Relaxed structures from a DFT study of interstitial F at the Ga core of the perfect 60° dislocation in GaAs (F-43m)

They can include metastable forms and reference structures, such as a clean host or a free molecule. Learned potentials proposed many of the starting structures, and made any amorphous part.

The defect in the dipole's cell (As288FGa288, charge +1), relaxed in r2SCAN:
577
Lattice="18.9511 -19.7375 -0.8986 22.6495 19.7375 0.508 0 0 16.0337" pbc="T T T"
As 23.007 -3.717 0.007
Ga 18.334 -2.88 -0.006
Ga 25.31 -2.884 0.001
Ga 23.178 -6.18 0.138
As 16.099 -3.753 0.084
As 20.651 -16.858 0.213
Ga 23.032 -16.025 0.208
As 23.192 -13.559 0.237
As 25.607 -10.28 0.229
Ga 20.93 -9.455 0.223
As 20.872 -6.995 0.162
As 27.955 -6.931 0.203
Ga 16.27 -6.192 0.223
As 30.337 -3.46 0.167
Ga 16.138 -16.027 0.276
As 16.281 -13.575 0.331
Ga 25.556 -12.771 0.251
Ga 18.587 -12.737 0.269
As 18.625 -10.283 0.268
Ga 27.953 -9.452 0.268
Ga 30.299 -6.021 0.265
Ga 14.076 -9.473 0.389
As 14.013 -7.053 0.392
Ga 11.644 -3.017 0.418
As 11.137 -0.643 0.384
As 11.79 -10.276 0.515
Ga 32.863 -2.777 0.505
Ga 9.474 -6.366 0.624
As 7.161 -7.046 0.729
As 9.47 -3.985 0.748
As 40.434 -0.437 0.666
As 33.492 -0.335 0.734
Ga 35.936 0.456 0.702
Ga 5.169 -2.855 0.879
As 36.467 2.877 0.85
Ga 32.233 3.992 0.985
Ga 34.459 7.06 0.965
As 5.709 -0.44 1.076
Ga 8.134 0.33 1.068
Ga 1.206 0.445 1.05
As 8.824 2.741 1.138
As 32.141 6.376 1.065
As 29.924 3.32 1.166
As 11.315 5.997 1.248
Ga 27.55 7.088 1.239
Ga 29.813 10.286 1.167
Ga 11.357 3.446 1.262
As 25.309 6.191 1.349
Ga 13.65 6.916 1.323
As 13.656 9.439 1.272
As 27.519 9.504 1.26
Ga 16 10.265 1.347
Ga 25.328 13.593 1.344
Ga 25.435 3.749 1.399
As 18.402 6.152 1.403
Ga 20.706 6.984 1.399
As 20.666 9.445 1.375
Ga 22.969 10.283 1.352
As 23.025 12.739 1.383
As 16.063 12.755 1.353
Ga 18.423 13.553 1.399
As 25.501 16.043 1.424
As 14.443 -0.546 1.539
As 16.25 2.833 1.456
As 23.205 2.862 1.494
Ga 18.55 3.686 1.484
As 18.623 16.019 1.46
Ga 20.999 16.864 1.469
Ga 29.824 1.039 1.602
As 28.095 -0.49 1.672
As 21.352 -0.443 1.738
Ga 16.67 0.385 1.661
Ga 23.602 0.423 1.713
As 19.517 -3.717 2.021
Ga 21.79 -2.883 1.981
As 26.596 -3.677 2.061
Ga 14.932 -2.929 2.07
Ga 28.97 -2.868 2.12
Ga 19.549 -16.018 2.226
Ga 22.045 -12.735 2.242
As 22.094 -10.27 2.229
Ga 24.424 -9.461 2.224
As 17.422 -7.011 2.228
As 24.384 -6.985 2.159
Ga 19.7 -6.171 2.158
Ga 26.712 -6.16 2.186
As 17.211 -16.878 2.266
As 19.715 -13.561 2.265
As 29.118 -10.325 2.292
Ga 17.49 -9.455 2.278
As 31.476 -6.898 2.305
Ga 15.196 -12.719 2.352
As 15.204 -10.287 2.379
Ga 12.872 -6.261 2.415
As 12.749 -3.85 2.401
Ga 10.642 -9.513 2.544
Ga 33.854 -6.139 2.454
As 34.025 -3.649 2.506
As 10.614 -7.117 2.601
Ga 36.463 -2.865 2.573
As 36.989 -0.433 2.693
Ga 39.373 0.427 2.68
Ga 6.072 -6.204 2.758
Ga 8.459 -3.094 2.794
Ga 32.961 0.754 2.842
As 6.156 -3.774 2.858
Ga 35.495 3.811 2.881
As 2.272 -0.414 3.05
F 30.985 0.541 3.006
As 33.181 3.138 3.008
As 35.55 6.228 2.951
As 9.046 -0.727 3.095
Ga 4.651 0.437 3.078
As 5.208 2.863 3.109
Ga 7.656 3.617 3.138
Ga 30.998 7.126 3.098
As 30.966 9.524 3.149
As 7.761 6.109 3.161
As 28.71 6.346 3.236
Ga 10.14 6.883 3.231
As 12.667 2.702 3.304
Ga 28.729 3.948 3.254
As 24.11 9.459 3.348
Ga 12.487 10.306 3.256
Ga 26.388 10.313 3.281
As 26.422 12.747 3.331
Ga 13.144 0.232 3.421
As 26.588 2.91 3.41
Ga 14.986 3.633 3.418
As 14.877 6.119 3.351
As 21.879 6.161 3.408
Ga 17.203 6.964 3.394
Ga 24.155 7.011 3.36
As 17.177 9.442 3.36
Ga 19.505 10.263 3.38
As 19.569 12.729 3.401
Ga 21.898 13.565 3.397
Ga 24.432 16.892 3.444
As 19.762 2.858 3.513
Ga 22.033 3.706 3.485
As 22.096 16.023 3.465
As 17.893 -0.447 3.713
Ga 20.15 0.411 3.703
Ga 27.03 0.494 3.705
As 24.812 -0.438 3.759
As 23.012 -3.711 4.015
Ga 18.334 -2.88 4.003
Ga 25.316 -2.877 4.021
Ga 23.18 -6.175 4.148
As 16.1 -3.753 4.093
As 20.652 -16.858 4.223
Ga 23.032 -16.025 4.218
As 23.193 -13.559 4.246
As 25.607 -10.279 4.239
Ga 20.932 -9.452 4.232
As 20.875 -6.992 4.171
As 27.957 -6.93 4.215
Ga 16.27 -6.192 4.232
As 30.346 -3.455 4.204
Ga 16.145 -16.025 4.286
As 16.285 -13.574 4.342
Ga 25.557 -12.77 4.26
Ga 18.59 -12.735 4.278
As 18.628 -10.282 4.277
Ga 27.953 -9.451 4.278
Ga 30.301 -6.015 4.282
Ga 14.075 -9.473 4.399
As 14.013 -7.053 4.401
Ga 11.644 -3.017 4.426
As 11.136 -0.642 4.391
As 11.789 -10.279 4.525
Ga 32.894 -2.767 4.504
Ga 9.474 -6.365 4.633
As 7.161 -7.045 4.737
As 40.433 -0.435 4.68
Ga 36.009 0.444 4.744
As 9.469 -3.984 4.756
As 33.619 -0.364 4.826
Ga 5.168 -2.855 4.888
As 36.483 2.876 4.862
Ga 34.455 7.057 4.979
As 5.707 -0.44 5.085
Ga 8.133 0.33 5.077
Ga 1.205 0.445 5.06
As 8.823 2.741 5.147
Ga 32.13 3.997 5.065
As 32.138 6.378 5.078
As 29.9 3.138 5.192
Ga 29.814 10.287 5.178
Ga 11.357 3.446 5.271
As 11.315 5.998 5.256
Ga 13.65 6.917 5.332
Ga 27.55 7.097 5.265
As 13.656 9.439 5.282
As 27.518 9.511 5.272
Ga 25.437 3.744 5.419
As 18.402 6.152 5.411
As 25.31 6.189 5.358
Ga 20.706 6.984 5.408
As 20.666 9.445 5.384
Ga 16 10.265 5.356
Ga 22.969 10.284 5.36
As 23.024 12.74 5.392
As 16.062 12.755 5.365
Ga 18.422 13.554 5.408
Ga 25.328 13.593 5.352
As 25.5 16.043 5.433
As 14.443 -0.545 5.547
As 16.25 2.833 5.464
As 23.205 2.86 5.504
Ga 18.55 3.686 5.492
As 18.623 16.02 5.473
Ga 20.999 16.866 5.48
As 21.358 -0.442 5.745
As 28.281 -0.359 5.742
Ga 16.67 0.385 5.669
Ga 23.611 0.421 5.726
As 19.518 -3.717 6.029
Ga 21.792 -2.882 5.989
Ga 30.281 0.898 6.014
As 26.601 -3.661 6.067
Ga 14.932 -2.928 6.079
Ga 28.942 -2.777 6.12
Ga 19.55 -16.018 6.237
As 22.096 -10.268 6.238
Ga 24.425 -9.456 6.233
As 17.422 -7.012 6.236
As 24.389 -6.979 6.168
Ga 19.7 -6.171 6.167
Ga 26.715 -6.143 6.193
As 17.214 -16.879 6.278
As 19.716 -13.561 6.275
Ga 22.046 -12.733 6.251
As 29.118 -10.325 6.301
Ga 17.488 -9.456 6.287
As 31.476 -6.897 6.318
Ga 15.19 -12.722 6.36
As 15.203 -10.29 6.387
Ga 12.872 -6.261 6.423
As 12.749 -3.849 6.409
Ga 33.852 -6.134 6.467
As 34.016 -3.648 6.527
Ga 10.641 -9.513 6.553
As 10.614 -7.117 6.61
Ga 36.457 -2.869 6.587
As 37.017 -0.444 6.736
Ga 39.386 0.425 6.706
Ga 6.072 -6.204 6.766
Ga 8.458 -3.094 6.803
Ga 32.572 0.736 6.791
As 6.156 -3.774 6.867
Ga 35.477 3.799 6.883
As 33.185 3.086 7.005
As 35.546 6.218 6.959
As 9.045 -0.727 7.103
As 2.27 -0.413 7.061
Ga 4.65 0.437 7.088
As 5.208 2.863 7.118
Ga 7.656 3.618 7.146
Ga 30.993 7.129 7.108
Ga 28.75 3.929 7.2
As 7.761 6.109 7.17
As 28.713 6.331 7.245
Ga 10.14 6.883 7.24
As 30.966 9.527 7.16
As 12.666 2.703 7.312
Ga 12.486 10.308 7.266
Ga 26.388 10.316 7.293
As 26.422 12.749 7.341
Ga 13.143 0.232 7.428
As 26.595 2.919 7.424
Ga 14.985 3.634 7.426
As 14.877 6.12 7.359
As 21.878 6.162 7.416
Ga 17.202 6.965 7.402
Ga 24.155 7.011 7.367
As 17.177 9.443 7.37
As 24.11 9.459 7.356
Ga 19.505 10.264 7.388
As 19.568 12.73 7.41
Ga 21.898 13.566 7.406
As 19.761 2.858 7.521
Ga 22.032 3.706 7.493
As 22.095 16.024 7.475
Ga 24.431 16.893 7.453
As 17.895 -0.447 7.72
Ga 20.153 0.411 7.709
Ga 27.042 0.501 7.697
As 24.823 -0.432 7.767
As 23.014 -3.709 8.023
Ga 18.334 -2.88 8.011
Ga 25.316 -2.87 8.024
As 16.099 -3.754 8.101
As 20.653 -16.858 8.233
Ga 23.033 -16.025 8.227
As 25.608 -10.277 8.247
Ga 20.931 -9.452 8.24
As 20.875 -6.991 8.179
As 27.957 -6.924 8.221
Ga 16.269 -6.193 8.24
Ga 23.181 -6.173 8.156
As 30.334 -3.438 8.197
Ga 16.133 -16.03 8.292
As 16.281 -13.577 8.349
As 23.193 -13.558 8.255
Ga 25.557 -12.769 8.269
Ga 18.586 -12.737 8.286
As 18.627 -10.283 8.285
Ga 27.953 -9.446 8.286
Ga 30.296 -5.999 8.286
Ga 14.073 -9.475 8.406
As 14.013 -7.055 8.409
Ga 11.644 -3.017 8.434
As 11.136 -0.642 8.398
As 11.788 -10.283 8.532
Ga 32.868 -2.739 8.515
Ga 9.474 -6.365 8.642
As 7.161 -7.044 8.746
As 40.439 -0.438 8.702
Ga 35.912 0.451 8.721
As 9.469 -3.984 8.764
As 33.494 -0.315 8.76
Ga 5.168 -2.855 8.897
As 36.469 2.87 8.864
Ga 32.14 3.978 9.035
Ga 34.448 7.051 8.983
As 5.708 -0.44 9.094
Ga 8.133 0.33 9.085
Ga 1.208 0.445 9.077
As 32.134 6.364 9.082
As 8.824 2.741 9.156
As 29.904 3.119 9.168
Ga 29.812 10.289 9.186
Ga 11.357 3.446 9.279
As 11.315 5.998 9.265
Ga 13.65 6.917 9.34
Ga 27.554 7.09 9.264
As 13.657 9.439 9.291
As 27.519 9.506 9.28
Ga 25.435 3.749 9.419
As 18.401 6.152 9.419
As 25.31 6.193 9.366
Ga 20.705 6.984 9.415
As 20.666 9.445 9.392
Ga 15.999 10.267 9.366
Ga 22.969 10.284 9.368
As 23.024 12.74 9.4
As 16.062 12.756 9.376
Ga 18.422 13.554 9.419
Ga 25.327 13.595 9.361
As 25.5 16.045 9.442
As 16.249 2.833 9.472
As 23.205 2.862 9.511
Ga 18.549 3.687 9.5
As 18.62 16.018 9.487
Ga 20.997 16.864 9.491
As 14.44 -0.546 9.553
Ga 16.667 0.385 9.674
Ga 23.612 0.423 9.725
As 21.359 -0.441 9.752
As 28.272 -0.36 9.753
As 19.518 -3.717 10.037
Ga 21.791 -2.881 9.995
As 26.6 -3.659 10.072
Ga 14.931 -2.929 10.086
Ga 28.941 -2.775 10.124
Ga 30.258 0.906 10.074
Ga 19.545 -16.019 10.244
As 22.095 -10.268 10.246
Ga 24.425 -9.456 10.24
As 17.422 -7.012 10.244
As 24.388 -6.979 10.176
Ga 19.699 -6.171 10.175
Ga 26.713 -6.141 10.199
As 17.206 -16.882 10.282
As 19.714 -13.562 10.283
Ga 22.044 -12.734 10.259
As 29.118 -10.322 10.308
Ga 17.487 -9.457 10.294
As 31.474 -6.891 10.321
Ga 15.187 -12.724 10.366
As 15.202 -10.291 10.395
Ga 12.871 -6.262 10.431
As 12.749 -3.85 10.417
Ga 33.849 -6.123 10.473
As 34.006 -3.634 10.528
Ga 10.641 -9.515 10.559
As 10.614 -7.119 10.618
Ga 36.444 -2.861 10.594
As 36.955 -0.429 10.72
Ga 39.348 0.425 10.706
Ga 6.072 -6.204 10.775
Ga 8.459 -3.093 10.811
Ga 32.556 0.733 10.807
As 6.157 -3.774 10.876
Ga 35.468 3.796 10.885
As 33.177 3.084 11.001
As 35.544 6.216 10.964
As 9.047 -0.727 11.111
As 2.276 -0.415 11.073
Ga 4.654 0.437 11.098
As 5.209 2.863 11.127
Ga 30.994 7.125 11.106
Ga 7.657 3.618 11.155
Ga 28.754 3.913 11.181
As 7.762 6.11 11.178
As 28.716 6.319 11.246
Ga 10.14 6.885 11.248
As 30.965 9.523 11.166
As 12.667 2.702 11.321
Ga 12.486 10.313 11.272
Ga 26.387 10.318 11.296
As 26.422 12.75 11.348
Ga 13.144 0.232 11.437
As 26.593 2.919 11.426
Ga 14.985 3.633 11.434
As 14.877 6.119 11.367
As 21.877 6.163 11.423
Ga 17.203 6.964 11.411
Ga 24.153 7.012 11.372
As 17.178 9.442 11.378
As 24.109 9.46 11.364
Ga 19.505 10.263 11.398
As 19.57 12.728 11.419
Ga 21.898 13.564 11.415
As 19.76 2.858 11.528
Ga 22.031 3.708 11.498
As 22.095 16.022 11.484
Ga 24.431 16.892 11.463
As 17.887 -0.449 11.724
Ga 20.142 0.411 11.709
Ga 27.029 0.501 11.694
As 24.813 -0.434 11.772
As 23.011 -3.711 12.03
Ga 18.333 -2.881 12.018
Ga 25.312 -2.871 12.026
As 16.098 -3.755 12.109
As 20.649 -16.858 12.24
Ga 23.031 -16.025 12.235
Ga 20.93 -9.453 12.248
As 20.874 -6.992 12.187
As 27.955 -6.926 12.228
Ga 16.269 -6.193 12.248
Ga 23.18 -6.175 12.163
As 30.328 -3.443 12.204
Ga 16.135 -16.03 12.298
As 23.192 -13.559 12.263
Ga 25.556 -12.769 12.277
Ga 18.586 -12.738 12.294
As 18.626 -10.283 12.293
As 25.607 -10.278 12.255
Ga 27.952 -9.448 12.293
Ga 30.294 -6.003 12.293
As 16.28 -13.577 12.356
Ga 14.072 -9.475 12.413
As 14.012 -7.055 12.417
Ga 11.644 -3.017 12.443
As 11.137 -0.643 12.408
As 11.787 -10.283 12.54
Ga 32.855 -2.746 12.525
Ga 9.474 -6.366 12.649
As 40.424 -0.436 12.697
Ga 35.899 0.453 12.737
As 7.161 -7.046 12.755
As 9.47 -3.985 12.772
As 33.468 -0.316 12.783
Ga 5.169 -2.855 12.905
As 36.469 2.87 12.867
Ga 32.139 3.984 13.024
Ga 34.45 7.051 12.988
As 5.711 -0.441 13.103
Ga 8.136 0.33 13.094
Ga 1.2 0.445 13.079
As 32.134 6.368 13.087
As 8.825 2.742 13.164
As 29.907 3.117 13.167
Ga 29.813 10.286 13.192
Ga 11.358 3.446 13.287
As 11.315 5.998 13.273
Ga 13.65 6.917 13.348
Ga 27.55 7.095 13.256
As 13.657 9.44 13.296
As 27.518 9.51 13.283
Ga 25.436 3.75 13.421
As 18.402 6.151 13.428
As 25.308 6.194 13.372
Ga 20.705 6.983 13.424
As 20.666 9.444 13.401
Ga 15.999 10.268 13.372
Ga 22.969 10.283 13.377
As 23.025 12.738 13.409
As 16.061 12.759 13.38
Ga 18.421 13.556 13.425
Ga 25.328 13.593 13.37
As 16.249 2.832 13.481
As 23.203 2.865 13.517
Ga 18.549 3.686 13.508
As 18.616 16.022 13.489
As 25.502 16.043 13.45
Ga 20.993 16.865 13.497
As 14.442 -0.546 13.564
As 28.259 -0.367 13.748
Ga 16.67 0.384 13.685
Ga 23.58 0.423 13.714
As 21.336 -0.446 13.752
As 19.515 -3.719 14.046
Ga 21.788 -2.884 14.002
As 26.595 -3.664 14.078
Ga 14.931 -2.929 14.095
Ga 28.934 -2.784 14.128
Ga 30.232 0.912 14.095
Ga 24.424 -9.458 14.248
As 24.387 -6.981 14.184
Ga 19.698 -6.173 14.183
Ga 26.713 -6.147 14.208
As 17.205 -16.88 14.291
Ga 19.544 -16.019 14.252
As 19.713 -13.562 14.29
Ga 22.044 -12.734 14.267
As 22.094 -10.269 14.254
As 29.118 -10.325 14.316
Ga 17.487 -9.458 14.302
As 17.421 -7.013 14.253
As 31.476 -6.898 14.325
Ga 15.189 -12.723 14.374
As 15.202 -10.291 14.403
Ga 12.871 -6.262 14.439
As 12.749 -3.85 14.426
Ga 33.851 -6.13 14.48
As 34.007 -3.639 14.532
Ga 10.641 -9.515 14.566
As 10.614 -7.118 14.626
Ga 36.448 -2.866 14.601
As 36.967 -0.433 14.72
Ga 39.358 0.426 14.71
Ga 6.072 -6.205 14.783
Ga 8.46 -3.094 14.819
Ga 32.541 0.749 14.834
As 6.157 -3.775 14.884
Ga 35.489 3.799 14.89
As 33.191 3.085 14.986
As 35.544 6.219 14.972
As 9.048 -0.728 15.12
As 2.272 -0.414 15.074
Ga 4.652 0.437 15.103
As 5.208 2.863 15.134
Ga 30.997 7.123 15.112
Ga 7.656 3.618 15.163
Ga 28.739 3.939 15.158
As 7.761 6.109 15.186
As 28.708 6.338 15.244
As 30.966 9.522 15.175
As 12.667 2.702 15.329
Ga 10.14 6.883 15.256
Ga 12.487 10.307 15.279
Ga 26.388 10.313 15.305
Ga 13.144 0.232 15.446
As 26.593 2.917 15.434
Ga 14.986 3.633 15.443
As 14.877 6.119 15.375
As 21.878 6.162 15.433
Ga 17.203 6.964 15.419
Ga 24.154 7.011 15.381
As 17.177 9.442 15.384
As 24.11 9.459 15.373
Ga 19.505 10.263 15.405
As 19.569 12.729 15.425
As 26.423 12.747 15.357
Ga 21.898 13.564 15.422
As 19.761 2.858 15.538
Ga 22.031 3.707 15.508
As 22.096 16.022 15.489
Ga 24.432 16.892 15.469
Ga 26.943 0.483 15.642
As 17.892 -0.447 15.737
Ga 20.149 0.411 15.724
As 24.751 -0.453 15.759
